Compound & System & Functional & Remark & Transition-state Cu–O bond length for the bond being broken [Å] & C-O bond length in the transition state (forming bond) [Å] & TS imaginary mode frequency with a frozen slab (absolute value) [1/cm] & net Bader charge of the adsorbate at the transition state [e] & Zero-point energy correction to the forward activation energy [eV] \\
\hline
reaction Cu(hfac)* + O* → Cu* + CF3C(O)2CHC(CF3)O* on Cu(111) & hfac: hexafluoroacetylacetonate & rev-vdW-DF2 & the saddle is only one stage's, and another may be higher; DFT didn't follow the whole path & 2.54 & 1.42 & 40 & -1.70 & -0.02 \\